Calculated properties

K0.5Ag0.5SbO3/CaSnO3 heterojunction on a (001) SrTiO3 substrate | a dielectric-dependent hybrid + SOC (remark: this method failed a lab check: barrier for electrons) | electron barrier from the first layer into the second 2.817 eV
AlGaSb (Al content 12.5%)/CdSe heterojunction on a (110) Al0.125Ga0.875Sb substrate | HSE06 + SOC (remark: this method failed a lab check: barrier for electrons) | electron barrier from the first layer into the second -0.778 eV
PbHf0.25Sn0.75O3/KNbO3 heterojunction on a (001) PbHf0.25Sn0.75O3 substrate | a dielectric-dependent hybrid + SOC (remark: this method failed a lab check: barrier for electrons) | electron barrier from the first layer into the second -1.286 eV
BiInO3/SrHfO3 on BiInO3(001) | a dielectric-dependent hybrid + SOC (remark: this method failed a lab check: barrier for electrons) | electron barrier from the first layer into the second 1.879 eV
AlGaAs (Al content 50%)/In0.125Al0.875As0.6875P0.3125 heterojunction on a (001) GaAs substrate | HSE06 + SOC | electron barrier from the first layer into the second -0.311 eV | hole barrier from the first layer into the second 0.342 eV | computed first layer's gap 1.956 eV | computed second layer's gap 1.988 eV
SrSnO3/CaHf0.75Ti0.25O3 heterojunction on a (001) SrSnO3 substrate | a dielectric-dependent hybrid + SOC (remark: this method failed a lab check: barrier for electrons) | electron barrier from the first layer into the second 1.025 eV
InGaAs (In content 62.5%)/InAlAs (In content 50%) heterojunction on a (001) InP substrate | HSE06 + SOC | electron barrier from the first layer into the second 0.595 eV | hole barrier from the first layer into the second 0.298 eV | computed first layer's gap 0.536 eV | computed second layer's gap 1.429 eV
β-Al1.5In0.25Ga0.25O3/β-(Al0.375Ga0.625)2O3 heterojunction on a (001) β-Ga2O3 substrate | a dielectric-dependent hybrid + SOC | electron barrier from the first layer into the second -0.240 eV | computed first layer's gap 6.210 eV | computed second layer's gap 5.714 eV
AlAsSb (Sb content 81.25%)/AlGaSb (Al content 56.25%) heterojunction on a (110) GaSb substrate | HSE06 + SOC | electron barrier from the first layer into the second 0.017 eV | hole barrier from the first layer into the second -0.310 eV | computed first layer's gap 1.489 eV | computed second layer's gap 1.196 eV
Hg0.5Cd0.5S0.1875Se0.8125/Hg0.0625Zn0.9375Te on CdSe(001) | HSE06 + SOC | electron barrier from the first layer into the second 1.652 eV | hole barrier from the first layer into the second -0.486 eV | computed first layer's gap 0.605 eV | computed second layer's gap 1.771 eV
InAs0.9375Sb0.0625/In0.1875Ga0.8125Sb on InAs0.9375Sb0.0625(001) | HSE06 + SOC | electron barrier from the first layer into the second 0.786 eV | hole barrier from the first layer into the second -0.572 eV | computed first layer's gap 0.207 eV | computed second layer's gap 0.422 eV
AlGaSb (Al content 12.5%)/InAlAs (In content 81.25%) heterojunction on a (001) InAs substrate | HSE06 + SOC | electron barrier from the first layer into the second -0.766 eV | hole barrier from the first layer into the second 0.621 eV | computed first layer's gap 0.733 eV | computed second layer's gap 0.589 eV
InAs/Al0.125Ga0.875As0.25Sb0.75 heterojunction on a (001) InAs substrate | HSE06 + SOC | electron barrier from the first layer into the second 0.695 eV | hole barrier from the first layer into the second -0.476 eV | computed first layer's gap 0.300 eV | computed second layer's gap 0.519 eV
MgSeTe (Te content 25%)/AlSb heterojunction on a (110) InAs substrate | HSE06 + SOC (remark: this method failed a lab check: barrier for electrons) | electron barrier from the first layer into the second 0.317 eV
β-(Al0.25Ga0.75)2O3/β-Al0.75In0.25GaO3 heterojunction on a (010) β-Al0.75Ga1.25O3 substrate | a dielectric-dependent hybrid + SOC | electron barrier from the first layer into the second 0.017 eV | computed first layer's gap 5.624 eV | computed second layer's gap 5.644 eV
InAlP (In content 75%)/InGaP (In content 93.75%) heterojunction on a (001) GaAs0.625Sb0.375 substrate | HSE06 + SOC | electron barrier from the first layer into the second -0.337 eV | hole barrier from the first layer into the second -0.127 eV | computed first layer's gap 1.885 eV | computed second layer's gap 1.421 eV